Computed values

Task: estimate the PBEsol result for TiTa₂VO₈ (space group #10) (remark: doubtful: the cell and its end members may not have kept one structure).
Answer: mixing energy relative to TiV₃O₈ and TiTa₃O₈ in the P2/m structure -64.29 meV atom⁻¹